| Formula | Symmetry | System | Functional | Remark | me* [m0] |
|---|---|---|---|---|---|
| BeMg3S2Se2 | R3m | - | TASK | - | 0.42 |
| CdAl2O4 | R3m | - | DFT (LDA) | - | 0.34 |
| Mg2GaAl3O8 | R3m | under biaxial strain of +2.4% in the (10-10) plane | DFT (r2SCAN) | - | 0.36 |
| Hg2Zn2Se3Te | C2 | lattice fixed to that of Cd2Zn2Se3Te | DFT (r2SCAN) | - | 0.04 |
| TiSi2O6 | C2 | uniaxial [010] strain of +3.6%, laterally clamped | DFT (LDA) | doubtful | 5.20 |
| CO2 | Pbcn | under 6 GPa pressure | HSE06+D3(BJ) | - | 0.82 |
| Cs2SiAsP | Ima2 | - | mTASK | - | 0.76 |
| Li2Ba2SbBi | P-6m2 | +4.5% shear strain between [0001] and [11-20] | hybrid DFT (HSE06) | doubtful | 0.35 |